Simulation summary

Q: What does DFT-HSE06 give for a nickel-on-rhodium substitution in tetragonal CoRhW<sub>2</sub> (I4/mmm, No. 139) (1 in 8)?
A: The D(E) averaged from about 0.4 eV below to about 0.4 eV above E<sub>F</sub> is 0.383 states/eV per atom.

Task: estimate the DFT-PBEsol result for hexagonal Zn<sub>8</sub>Mg<sub>12</sub>SrBa (P-6m2, No. 187).
Answer: volume per atom 21.1 Å^3/atom